Computed values

[r²SCAN] AgBa2Br6Li [R3, rhombohedral]: lowest q = 0 optical phonon frequency ν_opt (minus sign if imaginary) = 46.25 cm-1, relative permittivity ε_r (electronic contribution, averaged over directions) = 3.368, static refractive index n(0) averaged over directions = 1.835, double refraction (n_e − n_o) = -0.028